DFT results

Formula	System	Method	Remark	Stable charge with the Fermi level at the VBM of In0.5Ga0.5As [e]	Stable charge with the Fermi level at the CBM of In0.5Ga0.5As [e]
In on Al's site near the interface of Al2O3 on As-terminated In0.5Ga0.5As(001)	0.2 Å into the amorphous Al2O3 from interface 1, the upper As-terminated (001) face of In0.5Ga0.5As against Al2O3, at a site bonded to 1 As + 4 O	TASK	one site in one model; shallow levels aren't counted; includes a wider rearrangement of the stack	0.00	-2